zinc-blende Sn0.5Ge0.5 was studied in r2SCAN, where its Re εr at 633 nm wavelength equals 10 and its Im(ε) at 633 nm equals 17.